Simulation summary

r²SCAN-D4//ωB97X-D3(BJ) run on gaseous SnMe3(SiMe3), name: trimethyl(trimethylsilyl)tin (remark: not checked against measurements) finished: ionization energy without geometry relaxation = 8.08 eV, adiabatic ionization potential = 7.35 eV
ωB97M-V//ωB97X-D3(BJ) run on gaseous Ni(OMe), name: methoxonickel (remark: not checked against measurements) finished: ionization energy without geometry relaxation = 7.99 eV, adiabatic ionization potential = 7.86 eV, EA_vert = 0.96 eV
B2GP-PLYP-D3(BJ)//ωB97X-D3(BJ) run on gaseous LaCl3(OMe2), name: trichloro(dimethyl ether)lanthanum (remark: not checked against measurements) finished: ionization energy without geometry relaxation = 10.48 eV, adiabatic ionization potential = 9.57 eV, EA_adiab = 0.61 eV, vertical detachment energy of the anion = 1.19 eV
r²SCAN-D4//ωB97X-D3(BJ) run on gaseous InCl2(AsH3), name: (arsine)dichloroindium (remark: not checked against measurements) finished: ionization energy without geometry relaxation = 8.14 eV, adiabatic ionization potential = 7.13 eV, EA_vert = 2.11 eV, EA_adiab = 3.00 eV, vertical detachment energy of the anion = 3.57 eV
ωB97M-V//ωB97X-D3(BJ) run on gaseous BiF4, name: bismuth tetrafluoride (remark: not checked against measurements; unsure, as CCSD(T) disagrees) finished: ionization energy without geometry relaxation = 11.75 eV, adiabatic ionization potential = 11.32 eV
ωB97M-V//ωB97X-D3(BJ) run on gaseous Zn(iPr)2, name: diisopropylzinc finished: ionization energy without geometry relaxation = 8.18 eV
ωB97M-V//ωB97X-D3(BJ) run on gaseous RuEt(CO), name: carbonyl(ethyl)ruthenium (remark: not checked against measurements) finished: ionization energy without geometry relaxation = 7.26 eV
ωB97M-V//ωB97X-D3(BJ) run on gaseous SiCpCl3, name: trichloro(cyclopentadienyl)silane (remark: not checked against measurements) finished: ionization energy without geometry relaxation = 8.74 eV, adiabatic ionization potential = 8.40 eV, EA_adiab = 0.38 eV, vertical detachment energy of the anion = 2.47 eV